SevenNet-0 (machine-learned potential) predicts that the (110) surface of α-CsCl (Pm-3m) (11.5 Å film) has a surface energy σ of 0.12 J/m^2.